crystal	system	theory	remark	¹¹⁵In NMR quadrupolar coupling parameter C_Q [MHz]	EFG tensor asymmetry
amorphous InGaZnO4 of low density (5.53 g/cm³)	In atom (bonded to 5 O at 2.07 to 2.20 Å), defect-free, quenched sample 8	r2SCAN	such values missed their lab check, which had only other elements; a learned potential made the glass	46	0.33